Calculated properties

[rev-vdW-DF2] H atom transfer from adsorbed Ru(C₂H₅)Cl₃ to the Al-terminated RuAl(100) surface, leaving Ru(C₂H₄)Cl₃* (remark: this method missed its lab check): transition-state energy relative to the adsorbed reactant = 1.48 eV
[RPBE//rev-vdW-DF2] transfer of one chlorine atom from adsorbed MoO(NH)Cl₄ to the Mo/N-terminated β-Mo₂N(001) surface to leave adsorbed MoO(NH)Cl₃: transition-state energy relative to the adsorbed reactant = 0.09 eV
[rev-vdW-DF2] reaction cyclo[CH(SiH₂)CHCHCHCH]* → cyclo[CH(SiH)CHCHCHCH]* + H* on Si-terminated CoSi₂(111) (remark: this method missed its lab check): transition-state energy relative to the adsorbed reactant = 0.21 eV
[RPBE//rev-vdW-DF2] reaction SiOC(CH3)(CHC(CH3)(O))* → acac* + Si* on Co/Si-terminated CoSi(100), acac: acetylacetonate: transition-state energy relative to the adsorbed reactant = 0.73 eV
[optB88-vdW//rev-vdW-DF2] MoHBr₃* dissociation to MoBr₃* + H* at the (110) surface of molybdenum (remark: the same calculation in rev-vdW-DF2 missed its lab check; the path may rise further; only an estimate, as no saddle converged; a reactant or product has no intact minimum; further bonds break past the saddle): transition-state energy relative to the adsorbed reactant = 0.16 eV
[RPBE//rev-vdW-DF2] reaction SiH* → H* + Si* on Si/Ti-terminated C54-TiSi2(131) (axes a < b < c): transition-state energy relative to the adsorbed reactant = 0.19 eV
[RPBE//rev-vdW-DF2] SiBr₃N(CH₃)₂* dissociation to N(CH₃)₂* + SiBr₃* on NbSi₂(101̄2)-Si (remark: the reactant is unbound in this method, so this means little): transition-state energy relative to the adsorbed reactant = 1.34 eV
[r2SCAN+rVV10//rev-vdW-DF2] the reaction CHC* → CH* + C* on Si-terminated IrSi(011) (axes b < a < c) (remark: the same calculation in rev-vdW-DF2 missed its lab check; the barrier may be too low, as DFT didn't follow the whole path): transition-state energy relative to the adsorbed reactant = 2.83 eV
[RPBE//rev-vdW-DF2] surface reaction H₂(ad) → 2 H(ad) on Rh(111) with coadsorbed CH₂CHCH₂ (3.0 nm⁻²), in-plane cell area 1.01 nm² (remark: an adsorbed state may be short-lived; it may split as it lands): transition-state energy relative to the adsorbed reactant = 0.13 eV
[RPBE//rev-vdW-DF2] the reaction MoF* → Mo* + F* on Si-terminated tetragonal MoSi2(112): transition-state energy relative to the adsorbed reactant = 0.72 eV
[r2SCAN+rVV10//rev-vdW-DF2] AlF* → Al* + F* on NiAl(110) (Al/Ni termination) (remark: the same calculation in rev-vdW-DF2 missed its lab check): transition-state energy relative to the adsorbed reactant = 1.63 eV, transition-state level on the energy profile, with the gas-phase reactant as zero = -1.09 eV
[RPBE//rev-vdW-DF2] H loss from CNH₂* to give CNH* and H* on the Si-terminated (210) facet of HfSi (axis convention b < c < a): transition-state energy relative to the adsorbed reactant = 1.19 eV
[r2SCAN+rVV10//rev-vdW-DF2] Cl atom transfer from adsorbed SiCl₃CH₂CHCH₂ to the Si-terminated NiSi₂(111) surface, leaving SiCl₂CH₂CHCH₂* (remark: the same calculation in rev-vdW-DF2 missed its lab check): transition-state energy relative to the adsorbed reactant = 1.08 eV, transition-state level on the energy profile, with the gas-phase reactant as zero = -0.24 eV
[r2SCAN+rVV10//rev-vdW-DF2] cyclo[CH₂CH₂CH₂CH₂CH]* + * → cyclo[CH₂CH₂CH₂CHCH]* + H* on RhAl(110) (Al/Rh-terminated) (remark: the same calculation in rev-vdW-DF2 missed its lab check): transition-state energy relative to the adsorbed reactant = 0.32 eV
[rev-vdW-DF2] decomposition of chemisorbed or physisorbed CH₃I to surface-bound CH₃ and I on Al/Ir-terminated IrAl(110) (remark: this method missed its lab check): transition-state energy relative to the adsorbed reactant = 0.84 eV, transition-state level on the energy profile, with the gas-phase reactant as zero = -0.08 eV
[rev-vdW-DF2] the reaction NHNH* → 2 NH* on Cu(111) (remark: this method missed its lab check): transition-state energy relative to the adsorbed reactant = 0.71 eV, transition-state level on the energy profile, with the gas-phase reactant as zero = -0.25 eV
[rev-vdW-DF2] the reaction Cu(CH3CH(CH2)CH3)* → Cu* + CH3CH(CH2)CH3* on Al-terminated θ-CuAl2(001) (remark: this method missed its lab check): transition-state energy relative to the adsorbed reactant = 0.45 eV
[rev-vdW-DF2] cleavage of CH₂NH* into CH₂* and NH* on PtSi(011) terminated by Si (axis convention b < a < c) (remark: this method missed its lab check): transition-state energy relative to the adsorbed reactant = 1.76 eV, transition-state level on the energy profile, with the gas-phase reactant as zero = -0.25 eV
[r2SCAN+rVV10//rev-vdW-DF2] the reaction CH2CHO* → CH2CO* + H* on Ru(0001) (remark: the same calculation in rev-vdW-DF2 missed its lab check): transition-state energy relative to the adsorbed reactant = 0.20 eV
[r2SCAN+rVV10//rev-vdW-DF2] BCl₂* dissociation to BCl* + Cl* at the (111) surface of iridium (remark: the same calculation in rev-vdW-DF2 missed its lab check): transition-state energy relative to the adsorbed reactant = 0.11 eV
[rev-vdW-DF2] CH₂CH* dissociation to CH₂C* + H* at the (110) surface of tungsten (remark: this method missed its lab check): transition-state energy relative to the adsorbed reactant = 0.70 eV
[optB88-vdW//rev-vdW-DF2] the reaction Al(CH3)BrCl* → AlBrCl* + CH3* on Al/Sc-terminated Al3Sc(111) (remark: the same calculation in rev-vdW-DF2 missed its lab check): transition-state energy relative to the adsorbed reactant = 0.92 eV, transition-state level on the energy profile, with the gas-phase reactant as zero = -0.97 eV
[r2SCAN+rVV10//rev-vdW-DF2] NH₂(ads) → NH(ads) + H(ads) on Si-terminated tetragonal WSi₂(112) (remark: the same calculation in rev-vdW-DF2 missed its lab check; the surface itself rearranges): transition-state energy relative to the adsorbed reactant = 1.73 eV
[RPBE//rev-vdW-DF2] Cl atom transfer from adsorbed Ta(CH₃)₃Cl to the Si-terminated TaSi₂(101̄2) surface, leaving Ta(CH₃)₃*: transition-state energy relative to the adsorbed reactant = 0.70 eV
[RPBE//rev-vdW-DF2] Ta(HBr)NBr₄* → TaNBr₄* + HBr* on TaN(101̄1) (ε phase, N-term.) (remark: the barrier may be too low, as DFT didn't follow the whole path; the top lies below the separated reactants or products): transition-state energy relative to the adsorbed reactant = -0.11 eV
[RPBE//rev-vdW-DF2] reaction Ru(acac)2* → Ru(acac)* + acac* on Ru/Si-terminated CsCl-type RuSi(110), acac: acetylacetonate (remark: the surface itself rearranges; DFT didn't follow the whole path): transition-state energy relative to the adsorbed reactant = 0.86 eV
[r2SCAN+rVV10//rev-vdW-DF2] the reaction TiI4* → TiI3* + I* on Al-terminated γ-TiAl(110) (remark: the same calculation in rev-vdW-DF2 missed its lab check; the energy of spin polarization is rev-vdW-DF2's; an adsorbed state has a lower form, perhaps behind a barrier; DFT didn't follow the whole path; the slab's lower magnetic state isn't used): transition-state energy relative to the adsorbed reactant = 0.11 eV
[RPBE//rev-vdW-DF2] the reaction CH3CH2CH2C* → CH3CH2CHC* + H* on N/Ti-terminated TiN(100): transition-state energy relative to the adsorbed reactant = 1.02 eV
[RPBE//rev-vdW-DF2] CH₃CH(CH₃)NC* dissociation to CH₃CH(CH₂)NC* + H* at the (111) surface of nickel: transition-state energy relative to the adsorbed reactant = 1.35 eV
[RPBE//rev-vdW-DF2] cyclo[C(CH₂CH₃)(SiCl)CHCHCHCH]* to cyclo[C(CH₂CH₃)(Si)CHCHCHCH]* + Cl* over Ni-terminated δ-Ni₂Si(100) (axes b < a < c): transition-state energy relative to the adsorbed reactant = 0.49 eV
[rev-vdW-DF2] CH₃C(O)NC* fragmentation step giving CH₃* + CNCO* on an Co(0001) slab (remark: this method missed its lab check): transition-state energy relative to the adsorbed reactant = 1.84 eV
[rev-vdW-DF2] the reaction Al(C2H5)2Cl* → Al(C2H5)2* + Cl* on Al-terminated Al3Ti(110) (remark: this method missed its lab check; only an estimate, as no saddle converged; the top lies below the separated reactants or products): transition-state energy relative to the adsorbed reactant = 0.00 eV, transition-state level on the energy profile, with the gas-phase reactant as zero = -1.27 eV